Simulation summary

| Crystal | Symmetry | Case | Functional | Result |
|---|---|---|---|---|
| Au2BaO4 | I41/a, #88 | - | PBE0 | calculated largest E_g near the Fermi energy 3.886 eV; calculated HOMO-LUMO energy gap ΔE_HL 3.886 eV |
| Hg2MgLi4Ge | R3m, #160 | (11-20)-oriented surface, 4.6 Å thin film | PBEsol | surface formation energy 0.7 J/m² |